Formula & System & Method & Remark & Result \\
\hline
amorphous InGaZnO4 & In atom (bonded to 6 O; 3.55 Å from the defect) at an O vacancy (charge 0; the missing O was bonded to 3 In and 1 Ga; nearest metals In at 1.8 Å, In at 2.0 Å, In at 2.2 Å, Ga at 2.4 Å and Ga at 3.3 Å) & LAK on r2SCAN geometries & such values missed their lab check, which had only other elements; a learned potential made the glass & ¹¹⁵In quadrupolar coupling constant C_Q 216 MHz \\
amorphous indium gallium zinc oxide with an atomic ratio of In:Ga:Zn = 10:1:1 & In atom (neighbours O at 2.13, 2.16, 2.19, 2.22 and 2.24 Å; H at 1.94 Å; nearest metal In at 3.18 Å; 1.94 Å from the defect) at an O vacancy holding two H (charge 0; as two H on metals; the missing O was bonded to 3 In and 1 Zn; nearest metals In at 2.1 Å, In at 2.2 Å, Zn at 2.3 Å, In at 3.1 Å and In at 3.2 Å) & LAK on r2SCAN geometries & such values missed their lab check, which had only other elements; a learned potential made the glass; the sign means little, as η is near 1 & ¹¹⁵In quadrupolar coupling constant C_Q -115 MHz; electric field gradient asymmetry parameter 0.90 \\
amorphous indium gallium zinc oxide with an atomic ratio of In:Ga:Zn = 2:1:1 & In atom (bonded to 6 O; to 5 O without the defect; 2.76 Å from the defect) at interstitial H (charge -1; as a hydroxyl; nearest metals In at 2.8 Å, In at 2.8 Å, In at 2.9 Å, In at 3.0 Å and In at 3.1 Å) & LAK on r2SCAN geometries & such values missed their lab check, which had only other elements; a learned potential made the glass; it may ionize in a larger cell; metals trap two of the electrons, and in HSE06 such forms are almost never as stable as charge +1; includes a lasting rearrangement of the glass & ¹¹⁵In quadrupolar coupling constant C_Q -319 MHz \\
amorphous indium gallium zinc oxide with an atomic ratio of In:Ga:Zn = 5:1:6 & In atom (bonded to 5 O at 2.09 to 2.20 Å), no defects, quench #1 & r2SCAN with semicore states & such values missed their lab check, which had only other elements; a learned potential made the glass & ¹¹⁵In quadrupolar coupling constant C_Q 405 MHz \\